According to DD-PBE0 on HSE06 geometries, the Y_Hf–Zr_Hf complex in ferroelectric orthorhombic HfO₂ (charge +1, spin 1, about C1 symmetry, nucleus: O with 3 Hf at 2.06 to 2.30 Å and 1 O at 2.31 Å, 2.81 Å from the atom with the most spin) (remark: the electron may be partly the host's own) has an isotropic ¹⁷O hyperfine coupling a of -21.3 MHz, an axial ¹⁷O hyperfine coupling b (A∥ = a + 2b) of -29.0 MHz, a quadrupole coupling eQVzz/h of ¹⁷O of -6.02 MHz and a net spin on the atom (in its Voronoi cell) of 0.359 electrons.
According to r2SCAN on HSE06 geometries, Os on Al's site in alpha-Al2O3 [R-3c] (charge +3, spin 1, about C1 symmetry, nucleus: O with 1 Os at 1.83 Å and 3 Al at 1.93 to 2.17 Å, 1.83 Å from the atom with the most spin) (remark: in a test radical the isotropic part was over 25% off the all-electron value) has an isotropic ¹⁷O hyperfine coupling a of -6.44 MHz and an axial ¹⁷O hyperfine coupling b (A∥ = a + 2b) of -8.33 MHz.
According to DD-PBE0 on HSE06 geometries, La on Zr's site next to Ti on Hf's site in HfZrO4 [Pc] (polar orthorhombic phase, Hf and Zr in alternate (001) planes, charge 0, spin 1/2, about C1 symmetry, nucleus: O with 1 O at 2.13 Å, 1 Hf at 2.14 Å, 2 Zr at 2.17 to 2.22 Å and 1 Ti at 2.59 Å, with the most spin) (remark: a lower, rearranged state exists) has an isotropic ¹⁷O hyperfine coupling a of -62.7 MHz, an axial ¹⁷O hyperfine coupling b (A∥ = a + 2b) of -84.8 MHz, a quadrupole coupling eQVzz/h of ¹⁷O of -8.17 MHz and a net spin on the atom (in its Voronoi cell) of 0.521 electrons.
At the DD-PBE0 on HSE06 geometries level, the Mg_Ga–Mg_Ga complex in monoclinic Ga₂O₃ (charge +1, spin 3/2, on the Ga site with 6 O at a mean 2.00 Å and the Ga site with 6 O at a mean 2.00 Å, about C1 symmetry, nucleus: O with 3 Ga at 1.89 to 2.01 Å, 4.05 Å from the atom with the most spin) shows an isotropic ¹⁷O hyperfine coupling a of -19.9 MHz, an axial ¹⁷O hyperfine coupling b (A∥ = a + 2b) of -16.2 MHz, a quadrupole coupling eQVzz/h of ¹⁷O of -0.72 MHz and a net spin on the atom (in its Voronoi cell) of 0.291 electrons.